Within HSE06, substitutional N on an O site near the amorphous Al2O3/amorphous InGaZnO4 interface (0.6 Å into the amorphous InGaZnO4 from interface 2, at a site bonded to 1 Al + 1 Ga + 1 In) (remark: one site in one model; a metastable level; the glass itself may hold the carrier; includes a wider rearrangement of the stack; not converged with the cell's size; an unsure charge correction; this method missed its lab check; includes rebonding) is found to have an energy of the vertical +3 → +2 charge transition level measured from the valence band edge of amorphous InGaZnO4 of 3.03 eV, a Franck-Condon shift in the final state of the +3 → +2 charge transition of 1.40 eV, an energy of the vertical +2 → +3 charge transition level measured from the valence band edge of amorphous InGaZnO4 of 0.34 eV, a Franck-Condon shift in the final state of the +2 → +3 charge transition of 1.29 eV and a configuration coordinate displacement ΔQ for the +3/+2 transition of 5.3 amu^½ Å.